First-principles data

Ta₂Si₃C₅ (R3m, No. 160) by MACE-MPA-0 (machine-learned potential) → shear modulus (Hill average) 55.04 GPa, Young's modulus (Hill average) 148.1 GPa, elastic constant C11 263.5 GPa, elastic constant C12 91.06 GPa, elastic constant C13 105.2 GPa, elastic constant C33 318.8 GPa